Simulation summary

According to LAK on r²SCAN geometries, an O atom (neighbours Ga at 1.86 Å (which has 3 O), Zn at 1.95 Å (4 O), Zn at 1.99 Å (4 O), Zn at 2.20 Å (5 O); 2.77 Å from the defect) at an O vacancy (charge +1; the missing O was bonded to 1 Ga and 2 Zn; nearest metals Ga at 1.6 Å, Zn at 1.7 Å, Zn at 2.6 Å, Ga at 3.0 Å and Zn at 3.7 Å) in amorphous In-Ga-Zn oxide (In:Ga:Zn = 1:3:6) (remark: a learned potential made the glass; this form is never the stable one in HSE06) has a net s spin on the atom (in its PAW sphere) of 0.004 electrons and a net p spin on the atom (in its PAW sphere) of 0.070 electrons.